Computed values

At the PBEsol level, ordered Rh₅Si₀.₅Ge₂.₅ in #6 shows an average DOS within approximately ±0.4 eV of the Fermi level of 0.525 states/eV per atom. At the r2SCAN level, CdCu₇S₅Se₃ in #156 shows an average DOS within approximately ±0.4 eV of the Fermi level of 0.729 states/eV per atom. According to r2SCAN+rVV10, ordered Hf₀.₈Zr₀.₂Se₁.₆Te₀.₄ in #156 (under 2 GPa) has an average DOS within approximately ±0.4 eV of the Fermi level of 0.161 states/eV per atom. At the PBEsol level, pyrite-type IrO₂ shows an average DOS within approximately ±0.4 eV of the Fermi level of 0.608 states/eV per atom, a G_VRH of 153.8 GPa, a VRH Young's modulus of 399.1 GPa, a C11 of 499.7 GPa, a C12 of 241.7 GPa and a C44 of 173.1 GPa. At the r2SCAN level, ordered Au₂Sn₀.₅Ge₀.₅Sb in #74 (Imma chemical order, 46% hetero-pairs) shows an average DOS within approximately ±0.4 eV of the Fermi level of 0.400 states/eV per atom and a total energy with respect to the P2/m-ordered phase of 1.044 meV/atom. At the OFR2 level, HfNb5CrN7 in I4mm shows an average DOS within approximately ±0.4 eV of the Fermi level of 0.413 states/eV per atom, a spin polarization around the Fermi energy of 9.46 % and a maximum site-projected spin moment of 2.807 Bohr magnetons. At the PBEsol level, MoCoGe in #62 shows an average DOS within approximately ±0.4 eV of the Fermi level of 0.935 states/eV per atom. According to HISS, Sr2YScAu4Zn4 in C2/m has an average DOS within approximately ±0.4 eV of the Fermi level of 0.555 states/eV per atom. According to r2SCAN+D3(BJ), TaMo3Se8 in P-6m2 (-0.8% biaxial strain in the (0001) plane) has an average DOS within approximately ±0.4 eV of the Fermi level of 0.199 states/eV per atom, an energy relative to the unstrained structure of 2.016 meV/atom and a mean in-plane stress σ_∥ (positive = tensile) of -1.828 GPa. According to PBEsol, Ba₂Ir₃O₈ in #12 (biaxial ε_∥ = +1.2%, (001) plane) (remark: doubtful: the average over energy may be far from the value at the Fermi level itself, and can even change the other way) has an average DOS within approximately ±0.4 eV of the Fermi level of 0.469 states/eV per atom. At the r2SCAN-L level, Ta₂WFe in #123 (antiferromagnetic order between adjacent (110) planes) shows an average DOS within approximately ±0.4 eV of the Fermi level of 0.752 states/eV per atom and a maximum site-projected spin moment of 0.771 Bohr magnetons. At the rMS-RPBEl level, Ta₄Cr₃C₇ in #146 (all spins aligned parallel) shows an average DOS within approximately ±0.4 eV of the Fermi level of 0.337 states/eV per atom, a spin polarization around the Fermi energy of 25.72 % and a maximum site-projected spin moment of 2.264 Bohr magnetons. At the LDA level, Ti2PtAl3 in P63/mmc (+3% biaxial strain in the (0001) plane) shows an average DOS within approximately ±0.4 eV of the Fermi level of 1.020 states/eV per atom and a maximum site-projected spin moment of 0.000 Bohr magnetons. According to LDA, V₃S₂Te₄ in #156 (without spin polarization) has an average DOS within approximately ±0.4 eV of the Fermi level of 0.943 states/eV per atom. At the PBEsol level, Pt12Ag3Sn in P4/mmm (on the lattice of Ni12Ag3Sn) shows an average DOS within approximately ±0.4 eV of the Fermi level of 0.554 states/eV per atom. According to PBEsol, Ga₂Al₄N₃As₃ in #8 (uniaxially strained by +1% along [010]) has an average DOS within approximately ±0.4 eV of the Fermi level of 0.118 states/eV per atom, an energy relative to the unstrained structure of 0.668 meV/atom and a uniaxial stress (tension positive) of 1.371 GPa. According to optB88-vdW, Fe₂Co₂Cu₅Au₃ in #8 (biaxial ε_∥ = -1.5%, (001) plane) has an average DOS within approximately ±0.4 eV of the Fermi level of 0.634 states/eV per atom, a spin polarization around the Fermi energy of -53.93 % and a maximum site-projected spin moment of 2.731 Bohr magnetons. According to r2SCAN, Nb₄MoSi₃C₈ in #156 (biaxial ε_∥ = -1.6%, (0001) plane) has an average DOS within approximately ±0.4 eV of the Fermi level of 0.437 states/eV per atom, an energy relative to the unstrained structure of 8.027 meV/atom and a mean in-plane stress σ_∥ (positive = tensile) of -6.365 GPa. According to r2SCAN, RuCo₂Ni₂Si₁₀ in #160 (under 3 GPa) has an average DOS within approximately ±0.4 eV of the Fermi level of 0.247 states/eV per atom. According to PBEsol, ordered Sc₁.₅In₀.₅N in #194 has an average DOS within approximately ±0.4 eV of the Fermi level of 0.353 states/eV per atom. At the optB86b-vdW level, ZrSnSi₄CGe₅ in #146 shows an average DOS within approximately ±0.4 eV of the Fermi level of 0.468 states/eV per atom. According to r2SCAN, ordered Hf₀.₅Zr₀.₅Ni₄As₂ in #65 has an average DOS within approximately ±0.4 eV of the Fermi level of 0.695 states/eV per atom. According to PBEsol, SrLaVO₄ in #65 has an average DOS within approximately ±0.4 eV of the Fermi level of 0.348 states/eV per atom, a spin polarization around the Fermi energy of 54.39 %, a highest phonon frequency at q = 0 for the cell used in the calculation of 661.8 cm^-1, a maximum site-projected spin moment of 1.355 Bohr magnetons and a total energy with respect to the I4mm-ordered phase of 4.724 meV/atom. At the SOGGA level, KLa₂MnO₅ in #71 (up-up-down spin configuration) shows an average DOS within approximately ±0.4 eV of the Fermi level of 0.231 states/eV per atom, a spin polarization around the Fermi energy of 12.82 %, a maximum site-projected spin moment of 3.578 Bohr magnetons and a ΔE vs. the calculation with initially parallel spins of 71.52 meV per Mn atom.